Simulation summary

crystal; symmetry; case; method; E − E(FM start) [meV per V atom]
rutile VO2; P42/mnm; spins up-up-down-down; WC; 47.67